Calculated properties

| formula | space group | case | method | result |
|---|---|---|---|---|
| ZrSnS2Se2 | P3m1 | - | PBE0 | calculated bandgap 1.81 eV |
| rhombohedral BiAgSeTe | R3m | -2.4% biaxial strain in the (11-20) plane | HSE06@PBE | calculated bandgap 1.09 eV |
| monoclinic ZnCa2Ge3H2 | Pm | - | PET-OMat-S (machine-learned potential) | cell volume per atom 17.8 Å3/atom |
| MnPtTe2 | Imm2 | +3.6% biaxial strain in the (001) plane | GGA-PBE | electronic DOS in a window of about ±0.2 eV centered on the Fermi energy 0.623 states/eV per atom; spin polarisation in the vicinity of the Fermi level -16.72 %; maximum spin magnetic moment on a single atom 3.939 μB |